First-principles data

Within r2SCAN, monoclinic ordered Na0.5Li0.5Si (No. 15) is found to have a calculated minimum vertical gap between the valence and conduction bands of 1.48 eV. The (011) surface of TlGeTe2 (P21/c) was studied in r2SCAN+rVV10, where its E_surf equals 0.2 J m-2. Within HSE06, tetragonal Ga6InN7 (No. 119) (temperature: 300) is found to have a κL,c (300 K, BTE, HSE06) of 63.95 W/(m·K). Within HSE06, KCuS (Pnma) is found to have a calculated minimum vertical gap between the valence and conduction bands of 2.97 eV. Within r2SCAN, for the best-conducting or the mean polarisation, cubic HoIn (No. 221) (remark: above a zero of ε1 at 0.63 eV that is too damped to count) is found to have an energy ħω_pl of the lowest plasma resonance (highest-conductivity or mean polarisation) of 12.80 eV. BeGaAlTiO6 (Cm) was studied in PBEsol, where its net magnetic moment μ equals 0.0 μ_B/atom. GdWN3 (Pna21) was studied in r2SCAN (remark: without LO-TO splitting), where its highest Γ-point phonon frequency equals 970 1/cm. The (11-20) surface of MoO2F2 (R3c) was studied in r2SCAN, where its E_surf equals 0.2 J m-2.